Simulation summary

* lutetium hafnium sulfide (Lu2HfS5) in C2/m: r²SCAN+D4 formation energy of a surface S vacancy 4.62 eV
* thorium hafnium sulfide (ThHf2S6) in P-31m, element: S: r²SCAN+D4 formation energy of a surface S vacancy 4.51 eV
* barium lutetium hafnium sulfide (BaLu2Hf4S12) in P-1: r²SCAN+rVV10 formation energy of a surface S vacancy 4.54 eV
* HfScAsS2 in R-3m, element: S: r²SCAN+D4 formation energy of a surface S vacancy 3.34 eV